DFT results

Compound & Symmetry & System & Method & Result \\
\hline
orthorhombic Pt$_4$CuAg$_2$Au$_5$ & #38 & (100) slab, slab: large & BEEF-vdW, on RPBE's structures & ΔE_OH* (BEEF-vdW) 1.16 eV; ΔE_OOH* (BEEF-vdW) 4.05 eV; E$_{ads}$(OH) − E$_{ads}$(OOH) (BEEF-vdW) -2.89 eV \\
trigonal Pt$_4$Te$_7$ & #156 & (0001) slab, slab: large & BEEF-vdW, on RPBE's structures & ΔE_OH* (BEEF-vdW) 0.53 eV; ΔE_OOH* (BEEF-vdW) 3.54 eV; E$_{ads}$(OH) − E$_{ads}$(OOH) (BEEF-vdW) -3.00 eV \\
hexagonal Pt$_4$Ag$_3$Au$_5$ & #189 & (0001) slab, slab: large & BEEF-vdW, on RPBE's structures & ΔE_OH* (BEEF-vdW) 1.17 eV; ΔE_OOH* (BEEF-vdW) 4.06 eV; E$_{ads}$(OH) − E$_{ads}$(OOH) (BEEF-vdW) -2.89 eV \\
Cu4Be & P4/mmm & (001) surface & BEEF-vdW, on RPBE's structures & ΔE_OH* (BEEF-vdW) -0.05 eV; BEEF-vdW chlorine adsorption energy E$_{ads}$ -1.10 eV; BEEF-vdW adsorption energy of Cl relative to that of OH -1.05 eV \\
hexagonal MgTi$_2$B$_6$ & #191 & (0001) slab & BEEF-vdW, on RPBE's structures & ΔE_OH* (BEEF-vdW) -2.10 eV; BEEF-vdW chlorine adsorption energy E$_{ads}$ -2.62 eV; BEEF-vdW adsorption energy of Cl relative to that of OH -0.52 eV \\